Calculated properties

At the DD-r²SCAN level, interstitial C in monoclinic zirconium(IV) oxide (spin-polarized, total moment 1 μB at charge state +3 and 0 μB at charge state +2, not the lowest-energy structure but a metastable one at charge state +2) (remark: one charge is never the lowest (negative U); such values missed their lab check) shows an emission width at 0 K (electron capture at charge +3) of 0.63 eV.

At the ωB97X-D3(BJ) level, the bimolecular gas-phase abstraction step GeH₃ + BBr₃ → GeH₃Br + BBr₂ shows a B-Br distance (reacting bond in the first reactant) of 1.89 Å, a B-Br Mayer bond order (reacting bond in the first reactant) of 1.38 and a Hirshfeld charge on the B in the first reactant of 0.09 e.

At the r²SCAN+rVV10 level, SiH3(NMe2) adsorbed on hydroxylated MgO(111), with 13.1 bridging OH per nm² (intact molecule, surface coverage 1.09 nm^-2) shows a shortest hydrogen bond (O-H···N, from the surface's H to the acceptor) of 2.12 Å.

According to rev-vdW-DF2, a single V atom adsorbed on the Cl-passivated Si(100)-2×1 surface with one Cl per dimer atom (remark: the same calculation in r2SCAN+rVV10 missed its lab check on metal adatoms; the adatom is metastable, as it's lower once it enters or rearranges the surface) has an adsorption energy from the free atom (negative if bound) of -3.313 eV.

According to r²SCAN+rVV10, the etch step F2(g) → F (on a further Ge) + F (on a further H), with the surface's Ge-Ge and Ge-H parted, which frees HF, with the surface's Ge-Ge formed (the first reaction of F2 near the Ge-Ge back bond of (*Ge)(*GeH)GeF2; once the site has reacted with 1 HF) on Ge(110) surface with each topmost Ge atom bonded to one H atom (cell area 1.36 nm²) (remark: this method missed its lab check on barriers; another bond may react more easily; the saddle may be that of another motion) has an activation barrier (from the adsorbed state) of 0.02 eV, a transition-state energy (relative to the separated reactants) of -0.12 eV, a reverse barrier of 5.40 eV and an overall barrier (largest rise from any state to a later one) of 0.02 eV.

According to RPBE + harmonic transition-state theory on rescaled r²SCAN geometries and vibrations, diffusion of interstitial F in MoSi₂ (moly disilicide) (I4/mmm, No. 139) ((001) in-plane, fastest direction overall, F₂ gas at 1 bar, extrapolated from infinite dilution assuming no compound forms) (remark: not checked against measurements) has a log10 of the permeability in atoms/(m s) (100 °C) of -25.0, a log10 of the permeability in atoms/(m s) (400 °C) of -5.7 and a log10 of the permeability in atoms/(m s) (800 °C) of 3.3.

According to DFT-r2SCAN, copper incorporated on the ruthenium sublattice at the Σ5 (210) symmetric tilt grain boundary about [001] in CsCl-type RuAl (areal solute density 0.84 atoms/nm²) (remark: not checked against measurements; the solute's site lies off the boundary plane) has a segregation energy from the same sort of site in bulk RuAl (negative if bound) (most stable site) of 0.05 eV.

At the rev-vdW-DF2 level, Co_5 on clean rutile TiO₂(110) (best structure from the search, no reaction with the substrate) (remark: the same calculation in r2SCAN+rVV10 missed its lab check; includes a change of depth between the clusters; another search's cluster is lower in this method; depends on the slab's thickness) shows an energy to split into adsorbed clusters of 3 and 2 atoms of 1.90 eV.